First-principles data

cubic Ga<sub>4</sub>As<sub>3</sub>N (space group P-43m, cubic), Se<sub>As</sub> defect, substitution level 1/12 by DFT (PBEsol) → substitutional energy -0.61 eV
tetragonal Ag<sub>2</sub>HgSiTe<sub>4</sub> (space group I-42m, tetragonal) by DFT (LDA) (remark: doubtful) → elastic stiffness constant C<sub>44</sub> 22.99 GPa, Poisson's ratio (Voigt–Reuss–Hill average) 0.371, polycrystalline P-wave velocity 3.348 km s⁻¹, shear sound speed (polycrystalline) 1.516 km s⁻¹, Debye temperature from elastic constants 164.1 K
orthorhombic Si<sub>5</sub>C (space group Imm2, orthorhombic), B<sub>C</sub> defect, 20% B-doped by DFT (PBEsol) → cell parameter a 3.494 angstrom, lattice constant b 10.86 angstrom, c lattice constant 5.169 angstrom, avg. dopant–NN distance (4 neighbors) 2.024 angstrom, lattice volume change on a per-atom basis 0.813 %
CuZnS2 (space group P3m1), neutral Li interstitial, under +2% of biaxial strain in the (0001) plane, 36-atom cell, from the pure elements by DFT (PBE) (remark: doubtful: it includes the strain energy of another functional's geometry) → formation enthalpy -1.86 eV